Calculated properties

With DFT-HSE06, we obtain for Mg on Sc's site in Sc2WO6 (P42/mnm) (remark: further charges may be stable) a (0/−) thermodynamic transition level above the valence band edge of 0.58 eV and a (0/−) thermodynamic transition level below the conduction band edge of 3.35 eV.

Calculations on the Sb self-interstitial in Ba1 Mg2 Sb2 (P-3m1, No. 164) with DFT-HSE06 (remark: further charges may be stable) yield a (3+/2+) thermodynamic transition level above the valence band edge of 0.23 eV, a (3+/2+) thermodynamic transition level below the conduction band edge of 1.13 eV, a (2+/+) thermodynamic transition level above the valence band edge of 0.38 eV, a (2+/+) thermodynamic transition level below the conduction band edge of 0.98 eV, a (+/0) thermodynamic transition level above the valence band edge of 0.96 eV and a (+/0) thermodynamic transition level below the conduction band edge of 0.41 eV.

Calculations on a vacancy on the Ge sublattice in Ge7 Si25 (P1, No. 1) (site 1a at 1.0 0.99 0.25) with r2SCAN with HSE06 band edges (remark: further charges may be stable) yield a (−/2−) thermodynamic transition level above the valence band edge of 0.93 eV and a (−/2−) thermodynamic transition level below the conduction band edge of 0.13 eV.

Calculations on interstitial Ar in polar orthorhombic hafnia (Pca21, No. 29) with DFT-HSE06 (remark: further charges may be stable) yield a (0/2−) thermodynamic transition level above the valence band edge of 5.07 eV and a (0/2−) thermodynamic transition level below the conduction band edge of 1.01 eV.

Calculations on substitutional Si on the N site in Mg4 N12 P6 S1 (I-43m, No. 217) with DFT-HSE06 yield a (0/−) thermodynamic transition level above the valence band edge of 3.96 eV and a (0/−) thermodynamic transition level below the conduction band edge of 2.39 eV.

Calculations on a vacancy on the O sublattice in inverse spinel zinc orthostannate (Imma, No. 74) (site 8h at 0 0.02 0.23) with DD-RSH-CAM (remark: further charges may be stable) yield a (2+/+) thermodynamic transition level above the valence band edge of 3.10 eV, a (2+/+) thermodynamic transition level below the conduction band edge of 1.21 eV, a (+/0) thermodynamic transition level above the valence band edge of 3.24 eV and a (+/0) thermodynamic transition level below the conduction band edge of 1.07 eV.

Calculations on the O self-interstitial in Bi3 O7 Sb1 (P-1, No. 2) with r2SCAN with HSE06 band edges (remark: further charges may be stable) yield a (0/2−) thermodynamic transition level above the valence band edge of 1.15 eV and a (0/2−) thermodynamic transition level below the conduction band edge of 2.38 eV.

Calculations on P on Si's site next to interstitial H in HfSiO4 (I41/amd) with DFT-r2SCAN yield a (2+/0) thermodynamic transition level above the valence band edge of 3.35 eV and a (0/2−) thermodynamic transition level above the valence band edge of 5.12 eV.

With DFT-HSE06, we obtain for Cu on Ga's site in chalcopyrite CuGaS2 (I-42d) a (0/−) thermodynamic transition level above the valence band edge of 0.38 eV, a (0/−) thermodynamic transition level below the conduction band edge of 1.77 eV, a (−/2−) thermodynamic transition level above the valence band edge of 1.11 eV and a (−/2−) thermodynamic transition level below the conduction band edge of 1.03 eV.

Calculations on substitutional Se on the As site in As1 In1 S3 (Pnma, No. 62) with r2SCAN+rVV10 with HSE06 band edges yield a (+/0) thermodynamic transition level above the valence band edge of 0.74 eV, a (+/0) thermodynamic transition level below the conduction band edge of 0.92 eV, a (0/−) thermodynamic transition level above the valence band edge of 1.00 eV and a (0/−) thermodynamic transition level below the conduction band edge of 0.66 eV.

Calculations on interstitial H in As1 S3 Sc1 (Pnma, No. 62) with DFT-HSE06 yield a (+/−) thermodynamic transition level above the valence band edge of 1.45 eV and a (+/−) thermodynamic transition level below the conduction band edge of 0.14 eV.

Calculations on substitutional N on the O site in Ba2 C2 F3 O6 Y1 (Pbcn, No. 60) (site 8d at 0.2 0.12 0.86) with DFT-HSE06 yield a (+/0) thermodynamic transition level above the valence band edge of 1.25 eV, a (+/0) thermodynamic transition level below the conduction band edge of 6.12 eV, a (0/−) thermodynamic transition level above the valence band edge of 3.08 eV and a (0/−) thermodynamic transition level below the conduction band edge of 4.29 eV.

With r2SCAN with HSE06 band edges, we obtain for substitutional Co on the Sn site in Cu2 Hg1 S3 Se1 Sn1 (Cm, No. 8) a (+/−) thermodynamic transition level above the valence band edge of 0.37 eV and a (+/−) thermodynamic transition level below the conduction band edge of 0.25 eV.

With DFT-HSE06, we obtain for the O self-interstitial in Au1 Cl1 O3 Se1 (P-1, No. 2) a (+/0) thermodynamic transition level above the valence band edge of 0.42 eV and a (+/0) thermodynamic transition level below the conduction band edge of 2.33 eV.

Calculations on a vacancy on the Te sublattice in In2 Se1 Te2 (Cc, No. 9) (site 4a at 0.15 0.28 0.9) with DFT-HSE06 (remark: further charges may be stable) yield a (2+/0) thermodynamic transition level above the valence band edge of 0.52 eV, a (2+/0) thermodynamic transition level below the conduction band edge of 1.17 eV, a (0/2−) thermodynamic transition level above the valence band edge of 1.26 eV and a (0/2−) thermodynamic transition level below the conduction band edge of 0.43 eV.

With r2SCAN with HSE06 band edges, we obtain for interstitial H in yttrium scandate (P63cm, No. 185) (remark: further charges may be stable) a (+/−) thermodynamic transition level above the valence band edge of 3.08 eV and a (+/−) thermodynamic transition level below the conduction band edge of 1.79 eV.

With DFT-HSE06, we obtain for Cd vacancy in MgCd7O8 (P3m1) (site 3d at 0.5 0.5 0.99) a (−/2−) thermodynamic transition level above the valence band edge of 1.12 eV and a (−/2−) thermodynamic transition level below the conduction band edge of 0.34 eV.

Calculations on substitutional N on the O site in Ba1 Ga2 Ge2 O8 (P21/c, No. 14) (site 4e at 0.01 0.08 0.3) with DFT-HSE06 yield a (3+/2+) thermodynamic transition level above the valence band edge of 1.27 eV, a (3+/2+) thermodynamic transition level below the conduction band edge of 4.05 eV, a (0/−) thermodynamic transition level above the valence band edge of 3.26 eV and a (0/−) thermodynamic transition level below the conduction band edge of 2.06 eV.

With DFT-HSE06, we obtain for the Zr self-interstitial in O8 Si1 Zr3 (I-42m, No. 121) (remark: further charges may be stable) a (+/0) thermodynamic transition level above the valence band edge of 4.97 eV and a (+/0) thermodynamic transition level below the conduction band edge of 0.69 eV.

With r2SCAN+rVV10 with HSE06 band edges, we obtain for substitutional Hf on the Mo site in molybdenite (molybdenum disulphide) (P63/mmc, No. 194) a (0/−) thermodynamic transition level above the valence band edge of 0.35 eV, a (0/−) thermodynamic transition level below the conduction band edge of 1.12 eV, a (−/2−) thermodynamic transition level above the valence band edge of 0.78 eV and a (−/2−) thermodynamic transition level below the conduction band edge of 0.70 eV.

With r2SCAN with HSE06 band edges, we obtain for substitutional Al on the Ge site in Ca1 Ge2 O5 (P-1, No. 2) (site 1a at 0 0 0) (remark: further charges may be stable) a (0/−) thermodynamic transition level above the valence band edge of 1.67 eV and a (0/−) thermodynamic transition level below the conduction band edge of 2.95 eV.

Calculations on a vacancy on the Y sublattice in La1 Te3 Y1 (Cmcm, No. 63) with r2SCAN+rVV10 with HSE06 band edges yield a (0/−) thermodynamic transition level above the valence band edge of 0.02 eV, a (0/−) thermodynamic transition level below the conduction band edge of 0.55 eV, a (−/2−) thermodynamic transition level above the valence band edge of 0.07 eV, a (−/2−) thermodynamic transition level below the conduction band edge of 0.50 eV, a (2−/3−) thermodynamic transition level above the valence band edge of 0.15 eV and a (2−/3−) thermodynamic transition level below the conduction band edge of 0.42 eV.

With DFT-r2SCAN, we obtain for a complex of substitutional C on the O site and substitutional Hf on the In site in cubic indium(III) oxide (remark: C_O–Hf_In(+2) has rearranged away from the named sites) a (2+/0) thermodynamic transition level above the valence band edge of 1.66 eV.

With DFT-HSE06, we obtain for Tl vacancy in Tl3BSe3 (P21/m) (site 2e at 0.19 0.25 0.02) a (0/−) thermodynamic transition level above the valence band edge of 0.00 eV and a (0/−) thermodynamic transition level below the conduction band edge of 1.23 eV.

Calculations on substitutional P on the Si site in sinoite (disilicon dinitride oxide) with PBE0 (remark: some electrons of P_Si(-3) may be the host's own) yield a (−/3−) thermodynamic transition level above the valence band edge of 6.41 eV.

Calculations on substitutional Pm on the Ba site in Ba2 N2 Zn1 (I4/mmm, No. 139) with DFT-HSE06 (remark: further charges may be stable; 4f levels left out) yield a (+/0) thermodynamic transition level above the valence band edge of 1.26 eV and a (+/0) thermodynamic transition level below the conduction band edge of 0.01 eV.

With DFT-r2SCAN, we obtain for substitutional Li on the Al site in w-aluminum nitride a (+/0) thermodynamic transition level above the valence band edge of 0.08 eV, a (0/−) thermodynamic transition level above the valence band edge of 0.63 eV and a (−/2−) thermodynamic transition level above the valence band edge of 1.35 eV.

Calculations on a vacancy on the P sublattice in ordered CdSnAs0.5P1.5 (C2, No. 5) (site 4c at 0.25 0.26 0.74) with DD-RSH-CAM (remark: further charges may be stable) yield a (+/0) thermodynamic transition level above the valence band edge of 0.55 eV, a (+/0) thermodynamic transition level below the conduction band edge of 0.44 eV, a (0/−) thermodynamic transition level above the valence band edge of 0.79 eV and a (0/−) thermodynamic transition level below the conduction band edge of 0.21 eV.

With DFT-HSE06, we obtain for Cl on C's site next to a vacancy of C in 4H-SiC (P63mc) (remark: Cl_C–v_C(0) has rearranged away from the named sites; Cl_C–v_C(-1) has rearranged away from the named sites) a (0/−) thermodynamic transition level above the valence band edge of 2.90 eV and a (0/−) thermodynamic transition level below the conduction band edge of 0.24 eV.

Calculations on substitutional Si on the B site in Al2 B2 F2 O6 Sn1 (I41/amd, No. 141) with DFT-HSE06 yield a (+/0) thermodynamic transition level above the valence band edge of 2.51 eV, a (+/0) thermodynamic transition level below the conduction band edge of 2.82 eV, a (0/−) thermodynamic transition level above the valence band edge of 3.11 eV and a (0/−) thermodynamic transition level below the conduction band edge of 2.22 eV.

Calculations on interstitial H in molybdenum sulfide selenide (P-3m1, No. 164) with DD-RSH-CAM yield a (+/0) thermodynamic transition level above the valence band edge of 1.03 eV and a (+/0) thermodynamic transition level below the conduction band edge of 0.21 eV.

Calculations on a vacancy on the Se sublattice in ordered BaSe0.25S0.75 (Cmmm, No. 65) with r2SCAN+rVV10 with HSE06 band edges (remark: further charges may be stable) yield a (2+/+) thermodynamic transition level above the valence band edge of 1.60 eV, a (2+/+) thermodynamic transition level below the conduction band edge of 1.39 eV, a (+/0) thermodynamic transition level above the valence band edge of 2.91 eV and a (+/0) thermodynamic transition level below the conduction band edge of 0.08 eV.